Simulation summary

rhombohedral Ba3SiSeS3O [R3m, No. 160]
functional: LDA
energy of mixing from Ba3SiS4O and Ba3SiSe4O in the R3m structure: -1.977 meV/atom